Calculated properties

According to DFT-r2SCAN, Rh₃UB (Pm3̄m) has a μ_0M_s of 0.33 T and an electron spin polarisation at ε<sub>F</sub> of 94 %.
At the DFT-r2SCAN level, CaSeF<sub>6</sub> (No. 148) shows a Se–F nearest-neighbor distance of 1.94 Å and a Ca–F nearest-neighbor distance of 2.26 Å.